YSc2PtGa3Ge2 [Amm2]
functional: SevenNet-0 (machine-learned potential)
shear modulus (Hill average): 19.38 GPa
Young's modulus (Hill average): 53.95 GPa
Poisson's ratio (Hill average): 0.392
longitudinal speed of sound in a polycrystal: 3.889 km/s
transverse speed of sound in a polycrystal: 1.640 km/s
elastic Debye temperature: 208.2 K

monoclinic AgTeSe4 [P2/c, monoclinic]
functional: PET-OMAD-S (machine-learned potential)
remark: doubtful: it relaxed to a cell whose proportions differ from the given one's by over 8%
shear modulus (Hill average): 9.74 GPa
Young's modulus (Hill average): 27.06 GPa
Poisson's ratio (Hill average): 0.389
longitudinal speed of sound in a polycrystal: 3.047 km/s
transverse speed of sound in a polycrystal: 1.299 km/s
elastic Debye temperature: 146.8 K

tetragonal CdZn3Se4 (cadmium zinc selenide) [I-42m, tetragonal]
functional: PET-OMat-S (machine-learned potential)
shear modulus (Hill average): 24.24 GPa
Young's modulus (Hill average): 63.03 GPa
elastic constant C11: 73.13 GPa
elastic constant C12: 42.69 GPa
elastic constant C13: 42.09 GPa
elastic constant C33: 72.36 GPa

Al5GaN2As4 [Cm]
functional: PET-OMAD-S (machine-learned potential)
shear modulus (Hill average): 39.01 GPa
Young's modulus (Hill average): 101.2 GPa
highest zone-centre vibration of the computed cell: 614.2 cm⁻¹
Poisson's ratio (Hill average): 0.297
Vickers hardness (empirical estimate): 5.891 GPa
longitudinal speed of sound in a polycrystal: 5.786 km/s

tetragonal Ba-Zn-Al compound Ba2Zn7Al [P-4m2, tetragonal]
functional: PET-MAD-S 1.6 (machine-learned potential)
shear modulus (Hill average): 19.73 GPa
Young's modulus (Hill average): 51.42 GPa
elastic constant C11: 86.06 GPa
elastic constant C12: 10.73 GPa
elastic constant C13: 37.53 GPa
elastic constant C33: 49.63 GPa

tetragonal Mn-Fe-Co-Ni compound MnFe3CoNi [P4mm, tetragonal]
functional: MACE-MPA-0 (machine-learned potential)
shear modulus (Hill average): 70.87 GPa
Young's modulus (Hill average): 182.6 GPa
elastic constant C11: 276.4 GPa
elastic constant C12: 34.60 GPa
elastic constant C13: 115.6 GPa
elastic constant C33: 210.1 GPa

NiCuAl4 [P-3m1]
functional: EAM (force field)
remark: doubtful: it relaxed to a cell whose proportions differ from the given one's by over 8%
shear modulus (Hill average): 35.71 GPa
Young's modulus (Hill average): 94.90 GPa
elastic constant C11: 144.2 GPa
elastic constant C12: 68.85 GPa
elastic constant C13: 61.49 GPa
elastic constant C33: 159.7 GPa

wurtzite cadmium(II) oxide
functional: r2SCAN
shear modulus (Hill average): 15.36 GPa
Young's modulus (Hill average): 43.85 GPa
elastic constant C11: 142.2 GPa
elastic constant C12: 111.0 GPa
elastic constant C13: 93.98 GPa
elastic constant C33: 92.50 GPa

Hg4Zn2Se3Te2S [Cm]
functional: Stillinger-Weber (force field)
shear modulus (Hill average): 18.93 GPa
Young's modulus (Hill average): 50.98 GPa
highest zone-centre vibration of the computed cell: 396.8 cm⁻¹
energy of mixing from Hg4Zn2Se3Te3 and Hg4Zn2Se3S3 in the P3m1 structure: 4.005 meV/atom
Poisson's ratio (Hill average): 0.346
longitudinal speed of sound in a polycrystal: 3.303 km/s

orthorhombic Ta2CoIrGe2 (tantalum cobalt iridium germanide) [Cmm2, orthorhombic]
functional: MACE-MPA-0 (machine-learned potential)
shear modulus (Hill average): 47.35 GPa
Young's modulus (Hill average): 128.8 GPa
highest zone-centre vibration of the computed cell: 200.9 cm⁻¹
energy of mixing from TaCoGe and TaIrGe in the P-43m structure: 24.45 meV/atom
Poisson's ratio (Hill average): 0.360
longitudinal speed of sound in a polycrystal: 4.242 km/s

LaYO3 [R-3]
functional: MACE-MPA-0 (machine-learned potential)
shear modulus (Hill average): 47.30 GPa
Young's modulus (Hill average): 125.0 GPa
elastic constant C11: 213.2 GPa
elastic constant C12: 111.2 GPa
elastic constant C13: 75.78 GPa
elastic constant C33: 138.0 GPa

monoclinic Ti-Cu-Au compound TiCuAu8 [C2/m, monoclinic]
functional: EAM (force field)
shear modulus (Hill average): 29.28 GPa
Young's modulus (Hill average): 82.63 GPa
highest zone-centre vibration of the computed cell: 199.6 cm⁻¹
energy of mixing from TiAu9 and TiCu9 in the C2/m structure: -29.61 meV/atom
Poisson's ratio (Hill average): 0.411
longitudinal speed of sound in a polycrystal: 3.403 km/s

MnPdTe4 [C2/m]
functional: r2SCAN
remark: doubtful
shear modulus (Hill average): 13.96 GPa
Young's modulus (Hill average): 36.93 GPa
Poisson's ratio (Hill average): 0.322
longitudinal speed of sound in a polycrystal: 2.744 km/s
transverse speed of sound in a polycrystal: 1.405 km/s
elastic Debye temperature: 157.6 K

orthorhombic Hf2TaMoSi2 (hafnium tantalum molybdenum silicide) [Pmc21, orthorhombic]
functional: SevenNet-l3i5 (machine-learned potential)
shear modulus (Hill average): 63.18 GPa
Young's modulus (Hill average): 168.8 GPa
Poisson's ratio (Hill average): 0.336
longitudinal speed of sound in a polycrystal: 4.785 km/s
transverse speed of sound in a polycrystal: 2.379 km/s
elastic Debye temperature: 308.5 K

rhombohedral In2Ga2S3Se3 [R3, rhombohedral]
functional: PET-MAD-S 1.6+D3(BJ) (machine-learned potential)
shear modulus (Hill average): 14.46 GPa
Young's modulus (Hill average): 40.72 GPa
elastic constant C11: 115.2 GPa
elastic constant C12: 76.66 GPa
elastic constant C13: 43.90 GPa
elastic constant C33: 112.5 GPa

monoclinic La3ScAs4Te4 [Pm, monoclinic]
functional: MACE-MPA-0 (machine-learned potential)
shear modulus (Hill average): 30.46 GPa
Young's modulus (Hill average): 77.34 GPa
highest zone-centre vibration of the computed cell: 191.3 cm⁻¹
energy of mixing from ScAsTe and LaAsTe in the Pnma structure: 22.21 meV/atom
Poisson's ratio (Hill average): 0.270
longitudinal speed of sound in a polycrystal: 3.881 km/s

tetragonal Ga5Al2Sb7 (gallium aluminum antimonide) [I-4m2, tetragonal]
functional: PBEsol
shear modulus (Hill average): 30.66 GPa
Young's modulus (Hill average): 76.92 GPa
elastic constant C11: 98.63 GPa
elastic constant C12: 20.02 GPa

Lu4AlGa3C4 [Cm]
functional: PET-MAD-S 1.6 (machine-learned potential)
shear modulus (Hill average): 92.90 GPa
Young's modulus (Hill average): 217.2 GPa
highest zone-centre vibration of the computed cell: 669.9 cm⁻¹
energy of mixing from LuAlC and LuGaC in the Cmcm structure: -2.053 meV/atom
Poisson's ratio (Hill average): 0.169
longitudinal speed of sound in a polycrystal: 5.057 km/s

tetragonal Cs2MgSnS4 (cesium magnesium tin sulfide) [I-42m, tetragonal]
functional: r2SCAN
shear modulus (Hill average): 13.18 GPa
Young's modulus (Hill average): 33.47 GPa
elastic constant C11: 43.11 GPa
elastic constant C12: 9.30 GPa
elastic constant C13: 7.02 GPa
elastic constant C33: 97.17 GPa

monoclinic Al3GaNPAs2 [Cm, monoclinic]
functional: PBEsol
shear modulus (Hill average): 50.38 GPa
Young's modulus (Hill average): 128.3 GPa
energy of mixing from Ga4NPAs2 and Al4NPAs2 in the I-42m structure: -0.751 meV/atom
Poisson's ratio (Hill average): 0.274
Vickers hardness (empirical estimate): 7.607 GPa
longitudinal speed of sound in a polycrystal: 6.451 km/s

hexagonal Ga4Se3S [P-6m2, hexagonal]
functional: PET-OMat-S+D3(BJ) (machine-learned potential)
shear modulus (Hill average): 19.82 GPa
Young's modulus (Hill average): 49.30 GPa
elastic constant C11: 97.27 GPa
elastic constant C12: 27.38 GPa
elastic constant C13: 10.06 GPa
elastic constant C33: 36.96 GPa

ScInN2 [P3m1]
functional: MACE-MPA-0 (machine-learned potential)
shear modulus (Hill average): 44.86 GPa
Young's modulus (Hill average): 119.3 GPa
elastic constant C11: 195.8 GPa
elastic constant C12: 105.1 GPa
elastic constant C13: 90.02 GPa
elastic constant C33: 124.3 GPa

Al2SnSe [I-42d]
functional: PBEsol
shear modulus (Hill average): 24.16 GPa
Young's modulus (Hill average): 62.55 GPa
elastic constant C11: 70.46 GPa
elastic constant C12: 42.69 GPa
elastic constant C13: 39.01 GPa
elastic constant C33: 74.19 GPa

NbNi5 [F-43m]
functional: MACE-MPA-0 (machine-learned potential)
shear modulus (Hill average): 105.6 GPa
Young's modulus (Hill average): 275.3 GPa
elastic constant C11: 360.7 GPa
elastic constant C12: 170.3 GPa
elastic constant C44: 113.1 GPa
Poisson's ratio (Hill average): 0.304